compound; symmetry; functional; average electron effective mass [m₀]
Pb2GeTe2Se; C2/c, #15; LDA; 0.10